formula & space group & system & method & remark & result \\
\hline
Ca and Hf co-doped wurtzite AlN (8.33% and 8.33% of cation sites, respectively) & - & (0001) film at -3% biaxial strain, one quasi-random Al40Ca4Hf4N48 cell, lowest unconstrained path found for polarization reversal in 48 formula units & PBEsol & not checked against measurements & switching barrier 86.1 meV per formula unit \\
hydroxylated monoclinic ZrO2(-111) with 2.3 terminal OH, 2.3 bridging OH and 2.3 H2O per nm² & - & reaction O-H* + SiH3(NiPr2) → O-SiH3* + HNiPr2 (first ligand exchange), 1.33 nm² cell & HSE06-D3(BJ)//r2SCAN+rVV10 & r2SCAN+rVV10 missed its lab check on barriers; other bonds change too; the path ends above the lowest product, and the step's own rise may be far lower & overall barrier (largest rise from any state to a later one, desorption included) 1.04 eV \\
layered hexagonal (held flat) AlN with Ca on 16.7% of the cation sites and Zr on 16.7% of the cation sites & - & clamped to the wurtzite phase's (0001) plane at +2% biaxial strain, one quasi-random Al32Ca8Zr8N48 cell & r2SCAN & the same calculation in HSE06 missed its lab check & theoretical band gap (counting any defect levels) 0.98 eV \\
non-crystalline In-Ga oxide of metal composition In:Ga = 1:2 & - & O atom (bonded to 2 In and 1 Ga; to 3 In and 1 Ga without the defect; 3.96 Å from the defect) at an O vacancy holding one H (charge -1; as H on metal; the missing O was bonded to 1 In and 2 Ga; nearest metals Ga at 1.5 Å, In at 1.6 Å, Ga at 2.3 Å, Ga at 3.3 Å and In at 3.4 Å) & r2SCAN & such values missed their lab check; a learned potential made the glass; metals trap two of the electrons, and in HSE06 such forms are almost never as stable as charge +1; the sign means little, as η is near 1 & quadrupole coupling C_Q of ¹⁷O 3.46 MHz; field-gradient asymmetry η 0.90 \\
non-crystalline Ga-Zn oxide of metal composition Ga:Zn = 1:2 & - & O atom (neighbours Ga at 1.82 Å (which has 3 O), Zn at 1.92 Å (4 O), Zn at 1.96 Å (4 O); 3.38 Å from the defect) at an O vacancy holding one H (charge 0; as H on metal; the missing O was bonded to 1 Ga and 2 Zn; nearest metals Zn at 1.7 Å, Ga at 1.9 Å, Zn at 2.3 Å, Zn at 3.2 Å and Zn at 3.4 Å) & HSE06 on r2SCAN geometries & not checked against measurements; a learned potential made the glass; it may ionize in a larger cell; this form is never the stable one in HSE06 & isotropic ¹⁷O hyperfine coupling -53.1 MHz; principal ¹⁷O hyperfine value (smallest in size) -39.7 MHz; principal ¹⁷O hyperfine value (middle in size) -40.7 MHz; principal ¹⁷O hyperfine value (largest in size) -78.9 MHz \\
cubic Y2O3 & Ia-3 & Cu on Y's site, charge -1, spin 1/2, on the Y site with 6 O at a mean 2.28 Å, about C1 symmetry, nucleus: O with 1 Cu at 2.13 Å and 3 Y at 2.24 to 2.34 Å, 2.13 Å from the atom with the most spin & r2SCAN on HSE06 geometries & in a test radical the isotropic part was over 25% off the all-electron value & isotropic ¹⁷O hyperfine coupling a -40.4 MHz; axial ¹⁷O hyperfine coupling b (A∥ = a + 2b) -17.0 MHz \\
amorphous In-Zn oxide (In:Zn = 1:3) & - & O atom (bonded to 4 Zn at 1.95 to 2.30 Å), defect-free, quenched sample 6 & HSE06 on r2SCAN geometries & such values missed their lab check; a learned potential made the glass & quadrupole coupling C_Q of ¹⁷O 2.15 MHz \\
gas-phase oxidative-addition pathway from RhCl(PF3) + SiHCl3 to RhH(SiCl3)Cl(PF3) & - & - & collision theory for hard spheres 5 Å across & not checked against measurements; no saddle was found, and the real rate may be far lower; needs a change of spin, so may be far slower; another path, which needs no crossing of spins, may set the rate; may be far slower at low pressure & log10 of an upper bound on the rate constant in cm³ molecule⁻¹ s⁻¹ (100 °C, singlet path, high-pressure limit) -9.6; log10 of an upper bound on the rate constant in cm³ molecule⁻¹ s⁻¹ (200 °C, singlet path, high-pressure limit) -9.6; log10 of an upper bound on the rate constant in cm³ molecule⁻¹ s⁻¹ (300 °C, singlet path, high-pressure limit) -9.5; log10 of an upper bound on the rate constant in cm³ molecule⁻¹ s⁻¹ (400 °C, singlet path, high-pressure limit) -9.5 \\
2×1-reconstructed Si(100) surface with each dimer atom capped by a single hydrogen atom & - & reaction Si-H* + PO(OMe)3 → Si-PO(OMe)2* + MeOH (ligand exchange on a hydrogen-ended surface), 1.18 nm² cell & transition-state theory on HSE06-D3(BJ)//r2SCAN+rVV10 & not checked against measurements & log10 of the rate constant of crossing the barrier in s⁻¹ (from the adsorbed state, 100 °C) -24.7; log10 of the rate constant of crossing the barrier in s⁻¹ (from the adsorbed state, 200 °C) -16.8; log10 of the rate constant of crossing the barrier in s⁻¹ (from the adsorbed state, 300 °C) -11.7; log10 of the rate constant of crossing the barrier in s⁻¹ (from the adsorbed state, 400 °C) -8.0 \\
Zr & P63/mmc & C trapped at a vacancy, C next to 6 Zr & r2SCAN & not checked against measurements; a site further from the vacancy may bind it more & binding energy of interstitial C to the vacancy (positive if they attract, without zero-point energy) -0.06 eV; binding energy of interstitial C to the vacancy (positive if they attract, with zero-point energy) -0.06 eV \\
the aqueous half-reaction [WOCl2(OH)2(H2O)]⁻ + e⁻ ⇌ [WCl2(OH)4]²⁻ & - & - & ωB97M-V/SMD//B3LYP-D4 with 12 explicit outer waters & the method's mean absolute error on like measurements is 0.19 V & standard reduction potential vs SHE -0.77 V \\
non-crystalline Ga-Zn oxide of metal composition Ga:Zn = 5:1 & - & O atom (bonded to 2 Ga and 1 Zn; 3.31 Å from the defect) at an O vacancy (charge 0; the missing O was bonded to 3 Ga; nearest metals Ga at 1.5 Å, Ga at 1.5 Å, Ga at 2.4 Å, Ga at 2.9 Å and Ga at 3.3 Å) & r2SCAN & such values missed their lab check; a learned potential made the glass & quadrupole coupling C_Q of ¹⁷O 4.69 MHz; field-gradient asymmetry η 0.76 \\
monoclinic hafnium oxide & P2_1/c & Cu_i–Ba_Hf center, in its lowest form at each charge & DD-r2SCAN & not checked against measurements & relaxation volume (charge -3, Fermi level at the valence band top) 33.0 Å³; relaxation volume (charge -3, Fermi level at the conduction band bottom) 29.3 Å³; slope of the formation energy with tensile biaxial strain in the (001) plane (charge -3, Fermi level at the valence band top) -689 meV/%; slope of the formation energy with tensile strain under uniaxial stress along [100] (charge -3, Fermi level at the valence band top) -391 meV/% \\
hexagonal pentatitanium trisilicide & P6_3/mcm & sulfur hopping between interstitial positions, in the fastest direction, along [001], under 1 bar of S2, as if the solution stayed dilute and no compound formed & RPBE + harmonic transition-state theory on rescaled r2SCAN geometries and vibrations & not checked against measurements; a lower path may have been missed; beyond the dilute limit, so only a formal value & log10 of the permeability in atoms/(m s) (100 °C) 16.6; log10 of the permeability in atoms/(m s) (400 °C) 16.6; log10 of the permeability in atoms/(m s) (800 °C) 16.6 \\
gaseous InEt & - & name: ethylindium & G0W0@ωB97X-D3(BJ)//ωB97X-D3(BJ) & - & binding energy of occupied level 1 (counted from the highest, with levels of like energy grouped) 7.3 eV \\
non-crystalline In-Zn oxide of metal composition In:Zn = 1:2 & - & In atom (with a share of the trapped electrons; neighbours O at 2.06, 2.09 and 2.31 Å; nearest metal Zn at 2.56 Å; 3.11 Å from the defect) at interstitial H (charge -1; as a hydroxyl; nearest metals Zn at 2.5 Å, Zn at 2.7 Å, In at 2.8 Å, Zn at 2.8 Å and In at 3.1 Å) & LAK on r2SCAN geometries & such values missed their lab check, which had only other elements; a learned potential made the glass; it may ionize in a larger cell; metals trap two of the electrons, and in HSE06 such forms are almost never as stable as charge +1; includes a lasting rearrangement of the glass & quadrupole coupling C_Q of ¹¹⁵In -428 MHz; field-gradient asymmetry η 0.65 \\